[HSE06 hybrid DFT] HfO2 (Pca21), Ti on Hf's site next to Zr on Hf's site, charge -1, spin 1/2, about C1 symmetry (remark: the electron may be partly the host's own): N↑ − N↓ summed over all Hf atoms = 0.01 electrons, N↑ − N↓ summed over all O atoms = 0.07 electrons, N↑ − N↓ summed over all Ti atoms = 0.91 electrons, N↑ − N↓ summed over all Zr atoms = 0.00 electrons